Calculated properties

Q: What does DFT-PBE give for Zr4Co2In5 (P2/m) (+1.5% biaxial strain in the (001) plane)?
A: The average volume per atom is 21 Å3/atom.

Task: estimate the DFT-PBEsol result for a sheet of Fe2SbPSe6.
Answer: cell parameter a 6.218 Å, average distance from each atom to its closest neighbor 2.327 Å, thickness d from the bottommost to the topmost atom 3.338 Å, minimum first-shell distance around Sb 2.605 Å and d_max from Sb to its first coordination shell 2.725 Å